Computed values

[MS-B86bl] Pt-Ni-Cu-Ru compound Pt2Ni2CuRu3 (Fmmm), (001)-plane biaxial strain: +2%: density of states within about 0.2 eV of the Fermi level = 1.519 states/eV per atom
[PBEsol] RbHgF (rubidium mercury fluoride) (P4/nmm): elastic constant C13 = 12.13 GPa, elastic constant C33 = 19.56 GPa, elastic constant C44 = 5.53 GPa, Poisson's ratio (Hill average) = 0.307, longitudinal speed of sound in a polycrystal = 2.146 km/s, transverse speed of sound in a polycrystal = 1.133 km/s
[r2SCAN+SOC] PbTiO3 (lead titanium oxide) (P21/m): calculated smallest direct gap = 3.206 eV
[HISS+SOC] Zn4SSe2Te (R3m): calculated band gap = 1.40 eV